| crystal | symmetry | theory | result |
|---|---|---|---|
| double perovskite Sr<sub>2</sub>EuSbO<sub>6</sub> | - | r²SCAN | gap slope with pressure 10.3 meV/GPa; theoretical gap slope with log volume -1.42 eV; theoretical least direct gap slope with log volume -1.31 eV; log moment slope with log volume 0.13; hydrostatic bulk modulus 138 GPa |
| Rb<sub>4</sub>Tb<sub>3</sub>NpS<sub>8</sub> | R-3m, No. 166 | r²SCAN+rVV10 | net moment without 4f moments 4 μB per formula unit; magnetisation without 4f moments 0.11 T |
| HoAuSn | P6<sub>3</sub>mc, No. 186 | r²SCAN | elastic constant (C11) 165 GPa; elastic constant (C12) 87.8 GPa; elastic constant (C13) 44.7 GPa; elastic constant (C33) 127 GPa; elastic constant (C44) 55.5 GPa |
| BaHfCuAs<sub>3</sub> | Cmcm, No. 63 | r²SCAN | reflectance (450 nm) 37 %; reflectance (550 nm) 35 %; reflectance (633 nm) 39 %; reflectance (650 nm) 40 % |